Computed values

Crystal; Symmetry; Case; Theory; Remark; Result
MgGaAlO₄; C2/m; neutral aluminum-on-magnesium antisite defect, 42-site supercell; DFT-HSE06; -; "computed largest eigenvalue gap in the neighborhood of the Fermi level 4.942 eV; computed highest occupied to lowest unoccupied eigenvalue gap 0.000 eV"
In4Se3S; P2/m; sheet, 1 layer; rVV10; doubtful; hole effective mass (harmonic mean over directions) 3.642 m₀
SnSe₅; C2/m; free-standing 2D crystal, number of layers: 2; DFT-r2SCAN; -; E_vac − E_CBM 5.18 eV
Sc₂PdAg; P4/mmm; (110) face, 14.1 Å thick film; DFT-r2SCAN; -; work function φ 3.55 eV